First-principles data

crystal & symmetry & case & measured & method & remark & total (electronic + ionic) dielectric constant \\
\hline
ScBi$_{2}$InO$_{6}$ (scandium bismuth indium oxide) & R3 & - & - & r2SCAN & - & 33.7 \\
Sr$_{2}$Ag$_{2}$AsPO$_{8}$ & Amm2 & - & - & r2SCAN & - & 10.3 \\
ordered K$_{2}$Se$_{0.5}$S$_{2.5}$ & Cm & - & - & r2SCAN & - & 7.3 \\
palladium(IV) fluoride (PdF$_{4}$) & Fdd2 & ε$_{biax}$ = +1.6% in the (001) plane & - & r2SCAN & doubtful & 5.0 \\
ordered K$_{0.5}$Na$_{0.5}$C & Pmmn & - & - & r2SCAN & - & 6.7 \\
MgCdZnWO6 & R3 & - & - & PBEsol & - & 24.8 \\
scandium orthoniobate (ScNbO$_{4}$) & C2/m & - & - & PBEsol & - & 22.1 \\
Ba$_{2}$ZnAsP & Ima2 & - & - & PBEsol & doubtful & 23.8 \\
wurtzite zinc telluride & - & biaxially strained by +2.4% in the (10$\bar{1}$0) plane, cell otherwise fixed & unstrained ZnTe (F-43m): static permittivity 10.1 (300 K) & r2SCAN & - & 10.9 \\
Mg$_{4}$CdZnO$_{6}$ (magnesium cadmium zinc oxide) & P$\bar{3}$m1 & - & - & PBEsol & - & 14.1 \\
GaAl$_{2}$N$_{2}$P & P2$_{1}$ & - & - & PBEsol & - & 12.2 \\
TlBiF4 & R-3m & - & - & PBEsol & doubtful: two programs disagree under PBEsol & 40.0 \\
KTlTeSe$_{4}$ & Cm & - & - & PBEsol & doubtful & 30.4 \\
NaCd2GaSe4 & I-4 & - & - & r2SCAN & - & 9.1 \\
CsClF$_{6}$ & R$\bar{3}$ & ε$_{biax}$ = +1.6% in the (0001) plane & - & r2SCAN & - & 8.8 \\
Ga$_{2}$AlN$_{3}$ (gallium aluminum nitride) & I$\bar{4}$m2 & ε$_{biax}$ = -2.25% in the (110) plane & - & PBEsol & - & 9.5 \\